First-principles data

W2C (010) [Pbcn]/CuSe2 (010) [Pnnm] interface by r2SCAN+rVV10 -> W_sep 2.79 J/m2, closest atomic contact across the interface 2.06 angstrom, contact potential difference (CPD) -0.46 eV
Ti2AlN (0001) [P6_3/mmc]/AlInN2 (100) [Pmc2_1] [wurtzite (11-20)] interface by r2SCAN+rVV10 (remark: this method failed a lab check: work of separation) -> W_sep 4.06 J/m2
Bi (0001)/B2O3 (01−11) (trigonal boria type) by r2SCAN+rVV10 (remark: this method failed a lab check: a work of adhesion's change between two substrates) -> W_sep 0.19 J/m2, min(W_sep, 2γ_metal) 0.19 J/m2, equilibrium wetting angle θeq 113 °
ZrW2 (111) [Fd-3m]/FePt (101) [P4/mmm] interface by r2SCAN+rVV10 -> W_sep 5.03 J/m2, closest atomic contact across the interface 2.70 angstrom, contact potential difference (CPD) 0.26 eV
Bi (0001)/AlN (11−20) (wurtzite type) by r2SCAN+rVV10 (remark: this method failed its lab check) -> W_sep 0.52 J/m2, min(W_sep, 2γ_metal) 0.52 J/m2, equilibrium wetting angle θeq 47 °
Tm2O2S (0001) [P-3m1]/BaF2 (111) [Fm-3m] interface by r2SCAN+rVV10 -> W_sep 0.67 J/m2, closest atomic contact across the interface 2.13 angstrom, interface dipole potential step ΔV 1.30 eV
Dy (10-11) [P6_3/mmc]/BAs (110) [F-43m] interface by r2SCAN+rVV10 (remark: this method failed a lab check: work of separation) -> W_sep 2.94 J/m2
LaAsTe (001) [Pnma]/CaS (100) [Fm-3m] interface by r2SCAN+rVV10 -> W_sep 0.80 J/m2, closest atomic contact across the interface 2.97 angstrom, interface dipole potential step ΔV 0.73 eV
SrTe (100) [Fm-3m]/SrMoO4 (001) [I4_1/a] interface by r2SCAN+rVV10 -> W_sep 0.46 J/m2, closest atomic contact across the interface 2.58 angstrom, interface dipole potential step ΔV 0.19 eV
P42/nmc ZrO2(001) on F-43m AlAs(100) by r2SCAN+rVV10 -> W_sep 1.48 J/m2, closest atomic contact across the interface 1.78 angstrom, interface dipole potential step ΔV -1.59 eV
AlSb (110) [F-43m]/TiO2 (110) [P4_2/mnm] interface by r2SCAN+rVV10 -> W_sep 0.54 J/m2, closest atomic contact across the interface 1.77 angstrom, interface dipole potential step ΔV -0.56 eV
KNO3 (11-20) [R3m]/Na2Se (111) [Fm-3m] interface by r2SCAN+rVV10 -> W_sep 0.28 J/m2, closest atomic contact across the interface 2.31 angstrom, interface dipole potential step ΔV 0.01 eV
Pb (111)/YPO4 (100) (zircon type) by r2SCAN+rVV10 (remark: this method failed a lab check: a work of adhesion's change between two substrates) -> W_sep 0.46 J/m2, min(W_sep, 2γ_metal) 0.46 J/m2, equilibrium wetting angle θeq 90 °
Pnma GeS(100) on Pnma TaVO5(100) by r2SCAN+rVV10 -> W_sep 0.17 J/m2, closest atomic contact across the interface 2.49 angstrom, interface dipole potential step ΔV -1.22 eV
PrHg (111) [Pm-3m]/CoPt (101) [P4/mmm] interface by r2SCAN+rVV10 -> W_sep 2.84 J/m2, closest atomic contact across the interface 2.70 angstrom, contact potential difference (CPD) -1.33 eV
Ia-3 AgSbF6(100) on Pa-3 MgSe2(100) by r2SCAN+rVV10 -> W_sep 0.61 J/m2, closest atomic contact across the interface 2.02 angstrom, interface dipole potential step ΔV -0.43 eV
Mo3Ge (100) [Pm-3n]/NiTiO3 (10-11) [R-3] interface by r2SCAN+rVV10 (remark: this method failed a lab check: work of separation) -> W_sep 2.43 J/m2
PtIn2 (110) [Fm-3m]/ThGe (100) [Fm-3m] interface by r2SCAN+rVV10 -> W_sep 1.88 J/m2, closest atomic contact across the interface 2.69 angstrom, contact potential difference (CPD) 0.64 eV
Mn2Au (001) [I4/mmm]/SiGe (110) [F-43m] interface by r2SCAN+rVV10 (remark: this method failed a lab check: work of separation) -> W_sep 2.80 J/m2
Ti (0001)/CoSi (110) (FeSi type) by r2SCAN+rVV10 (remark: this method failed its lab check) -> W_sep 4.20 J/m2, min(W_sep, 2γ_metal) 4.20 J/m2, equilibrium wetting angle θeq 42 °
WSe2 (0001) [P6_3/mmc]/RbTbSe2 (0001) [R-3m] interface by r2SCAN+rVV10 -> W_sep 0.25 J/m2, closest atomic contact across the interface 3.47 angstrom, interface dipole potential step ΔV 2.16 eV
PdGa (110) [P2_13]/In2O3 (110) [Ia-3] interface by r2SCAN+rVV10 (remark: this method failed a lab check: work of separation) -> W_sep 2.02 J/m2
Ge (110) [Fd-3m]/GaN (110) [F-43m] interface by r2SCAN+rVV10 -> W_sep 1.85 J/m2, closest atomic contact across the interface 1.94 angstrom, interface dipole potential step ΔV 0.46 eV
Ni3Se2 (10-11) [R32]/InAs (110) [F-43m] interface by r2SCAN+rVV10 (remark: this method failed a lab check: work of separation) -> W_sep 0.84 J/m2